Calculated properties

r²SCAN + transition-state theory with a kT/h prefactor run on Si DB with Si_2O backbonding near the Al2O3/Si(001) interface, 0.6 Å into the Si from interface 1, the upper (001) face of Si against Al2O3, total charge 0, reaction: Si-H → bare Si + H on a nearby anion (remark: one path at one site in one model; the same calculation in HSE06 missed its lab check) finished: log10 of the ZPE-corrected forward rate constant in s⁻¹ at 125 °C = -10.5, log10 of the ZPE-corrected forward rate constant in s⁻¹ at 400 °C = -0.7